First-principles data

gas-phase reaction BCl3 + CH3OH → BCl2OCH3 + HCl by CCSD(T)//ωB97X-D3(BJ) (remark: the same calculation in ωB97M-V missed its lab check on activation energies) -> activation enthalpy ΔH‡ at 298 K for the singlet pathway from isolated reactants 24.8 kJ mol⁻¹
trisilylamine adsorbed on Si(100)-(2×1), with one OH and one H on each dimer, and every OH on the same side of the row, non-dissociative adsorption, θ = 0.85 nm⁻² by r2SCAN+rVV10 (remark: not checked against measurements) -> adsorption energy (negative if bound) -0.59 eV
wurtzite GaN with La on 16.7% of the cation sites, stress-free, one quasi-random Ga40La8N48 cell, lowest unconstrained path found for polarization reversal in 48 formula units by HSE06 on r2SCAN+rVV10 geometries (remark: not checked against measurements) -> ferroelectric switching energy barrier 56.5 meV per formula unit
monoclinic hafnium dioxide, Hg at the Hf position, charge -2, atom: Hf with 7 O at 1.95 to 2.32 Å, 3.9 Å from the defect by HSE06 ΔSCF on r2SCAN geometries (remark: such values missed their lab check, which had only other elements; the frozen core may make Hf's shifts 10 to 20% too large) -> Hf 4f BE shift vs. pristine crystal -0.60 eV
bulk solid phase of GaF3 (space group R-3c), etch reaction GaF3(s) + TMEDA(g) → GaF3(TMEDA)(g) (TMEDA = tetramethylethylenediamine) by RPBE//r2SCAN+rVV10 (remark: only r2SCAN+rVV10 has a lab check's verdict) -> overall reaction energy per atom removed -0.15 eV
beta-trisilicon tetranitride, Si-site vacancy adjacent to P at the Si position, charge -3, Cs symmetry, local vibrational mode: the highest of 3 found about its light atoms, mainly a stretch of N-P by DFT (r2SCAN) (remark: further local modes may be missing) -> vibrational frequency in the harmonic approximation 1443 cm^-1, harmonic wavenumber after ¹⁴N → ¹⁵N isotope substitution at an N site 1.50 Å from the defect P atom 1405 cm^-1
gaseous Ni(PF3)4⁺, doublet, cation of: tetrakis(trifluorophosphine)nickel by ωB97X-D3(BJ) -> ZPE correction 1.170 eV
zincblende gallium(III) phosphide (space group F-43m, #216), Si at the P position by r2SCAN with HSE06 band edges (remark: this method missed its lab check) -> maximum stable charge state, q_max 0.00 e, lowest stable charge state -1 e
gas-phase ion-pair formation e⁻ + NbMe4 → NbMe3⁺ + CH3⁻ + e⁻ by ωB97M-V//ωB97X-D3(BJ) (remark: not checked against measurements) -> minimum energy thermochemically required for the reaction at 0 K 9.26 eV
amorphous In-Ga-Zn oxide (In:Ga:Zn = 1:1:4), In atom (bonded to 5 O and 1 H; to 5 O without the defect; 2.21 Å from the defect) at interstitial H (charge -1; as H on metal; nearest metals Ga at 1.6 Å, In at 2.2 Å, Zn at 2.5 Å, In at 3.4 Å and Ga at 3.5 Å) by LAK on r2SCAN geometries (remark: such values missed their lab check, which had only other elements; a learned potential made the glass; usually not the lowest form at this charge; includes a lasting rearrangement of the glass) -> C_Q(¹¹⁵In) -204 MHz
gaseous BCl(PH3), name: chloro(phosphine)boron by ωB97X-D3(BJ) (remark: a ground state's spin is unsure; the neutral has a lower form) -> stockholder (Hirshfeld) charge on B -0.01 e, stockholder (Hirshfeld) charge on Cl -0.01 e, net Hirshfeld charge of the phosphine fragment 0.02 e
a-Al2O3 with an OH site density of 7.2 sites/nm², reaction Mo(MeCp)(CO)2(NO) → Mo(MeCp)(CO)(NO)* + CO (Mo(MeCp)(CO)2(NO) = dicarbonyl(methylcyclopentadienyl)(nitrosyl)molybdenum) at a full inhibitor layer of bis(dimethylamino)dimethylsilane (bound by SiMe2(NMe2)2 + H* → SiC4H12N* + C2H7N; 1.8 per nm²), surface cell area 1.11 nm² by optB88-vdW//r2SCAN+rVV10 (remark: not checked against measurements; an unconfirmed saddle; one patch of a glass that a learned potential made; the slab has a lower form) -> apparent activation energy relative to the separated reactants 1.22 eV, ΔE‡ (from the adsorbed state) 2.06 eV, inhibitor-induced shift in transition-state energy (inhibited minus uninhibited surface, each at its best site) 1.19 eV
Ru(0001) (clean), band of the umbrella of CH3 bonded to O (one mode per cell) at the reacting site before the step OMe* + H* → MeOH (earlier: MeOH dissociates at a bond to H), 1.0 nm² surface cell by rev-vdW-DF2 (remark: such values missed their lab check in r2SCAN+rVV10) -> vibrational frequency in the harmonic approximation 1397 cm^-1
CH2NH(a) → CH2N(a) + H(a) on the Al-terminated (110) face of Al3Ti by harmonic transition-state theory on rev-vdW-DF2 (remark: this method missed its lab check on barriers) -> log10 of the forward rate coefficient in s⁻¹ at 200 °C 7.0, log10 of the forward rate coefficient in s⁻¹ at 300 °C 8.1, log10 of the forward rate coefficient in s⁻¹ at 400 °C 8.9, log10 of the backward rate constant in site⁻¹ s⁻¹ at 300 °C and unit coverages 3.0, log10 of the reactive sticking coefficient at 300 °C 0.0
surface reaction Al(CH3)2Br_ads → Al(CH3)2_ads + Br_ads on single-crystal Mo(321) by harmonic transition-state theory on optB88-vdW//rev-vdW-DF2 (remark: the same calculation in rev-vdW-DF2 missed its lab check on barriers; the barrier may be too low, as DFT didn't follow the whole path) -> log10 of the forward rate coefficient in s⁻¹ at 200 °C 11.1, log10 of the forward rate coefficient in s⁻¹ at 300 °C 11.3, log10 of the forward rate coefficient in s⁻¹ at 400 °C 11.5, log10 of the backward rate constant in site⁻¹ s⁻¹ at 300 °C and unit coverages 4.3, log10 of the reactive sticking coefficient at 300 °C 0.0
copper (space group Fm-3m, #225) by RPBE on rescaled r2SCAN geometries (remark: not checked against measurements) -> bulk Sharvin conductance per unit area in the [10-1] direction at 300 K 1.12 ×10¹⁵ S/m²